hcp La [P63/mmc, #194], +1.6% biaxial strain in the (0001) plane by PET-OMat-S (machine-learned potential) (remark: without LO-TO splitting) -> maximum zone-center phonon frequency (no LO-TO splitting) 43 1/cm
MnSe [R-3m], +2% biaxial strain in the (11-20) plane by r2SCAN -> harmonic mean of the directional hole effective masses 0.313 m0, highest Gamma-point phonon wavenumber of the calculated cell 193.4 1/cm, maximum local spin moment 4.394 μB, total energy per atom referenced to zero strain 6.799 meV per atom, average of the two in-plane principal stresses (tension taken as positive) 2.668 GPa
WMo3Se8 [P-6m2, #187], +1% biaxial strain in the (0001) plane by GFN1-xTB (tight binding) (remark: doubtful: it relaxed to a cell whose proportions differ from the given one's by over 8%) -> total energy per atom referenced to zero strain 1.985 meV per atom, average of the two in-plane principal stresses (tension taken as positive) 1.587 GPa
BiAsS3, sheet, on the lattice of BiSbS3 by LDA -> EA 5.63 eV
HfW2MoN4 [P-6m2], +0.5% uniaxial strain along [0001] by PBEsol -> average DOS within approximately ±0.2 eV of the Fermi level 0.383 states/eV per atom, total energy per atom referenced to zero strain 0.414 meV per atom, uniaxial stress σ (positive in tension) 2.963 GPa
AlP2N3 [C2/m, #12], +1% biaxial strain in the (001) plane by vdW-DF-C09 -> average DOS within approximately ±0.4 eV of the Fermi level 0.151 states/eV per atom
Ta2O5 [I4/mmm, #139] by LDA (remark: doubtful: it includes the strain energy of another functional's geometry) -> total-energy difference E − E_C2/c 207.6 meV per atom
Ti7NiSi8 [Cm, #8] by PBE -> a-axis length 9.924 Å, lattice parameter b 7.227 Å, cell parameter along the c axis 6.574 Å, ρ 4.356 g cm⁻³, mean nearest-neighbour (NN) spacing 2.465 Å, lattice parameter β (conventional cell) 90.05 deg
rhombohedral BiAlO3, -3% biaxial strain in the (0001) plane by r2SCAN -> harmonic mean of the directional hole effective masses 1.862 m0
BaPbSn2O6 [P4/mmm] by PBEsol -> ρ 8.166 g cm⁻³, mean nearest-neighbour (NN) spacing 2.215 Å, a-axis length 4.102 Å, cell parameter along the c axis 8.194 Å, mean Sn-site bond distance (CN = 6) 2.050 Å
KNa2Cl3 [Immm, #71], +2% uniaxial strain along [100] by PBEsol -> volume 24.9 Å^3/atom
Ni3AgCuIn [P3m1, #156] by PBE -> average DOS within approximately ±0.2 eV of the Fermi level 0.533 states/eV per atom
Te2As2S [C2/m, #12], +2.4% biaxial strain in the (100) plane by PBE+D3(BJ) -> volume 25.5 Å^3/atom
Mn4HgO8 [C2/m, #12] by PBE -> formation energy from the elements -1.53 eV atom⁻¹
TiNi3GeSi3 [Pm, #6], +4.5% biaxial strain in the (001) plane, other dimensions held by PBE -> average DOS within approximately ±0.2 eV of the Fermi level 0.675 states/eV per atom, total energy per atom referenced to zero strain 44.94 meV per atom, average of the two in-plane principal stresses (tension taken as positive) 10.54 GPa
AuAg9In2 [Cmmm, #65] by PET-MAD-S 1.6 (machine-learned potential) (remark: without LO-TO splitting) -> maximum zone-center phonon frequency (no LO-TO splitting) 149 1/cm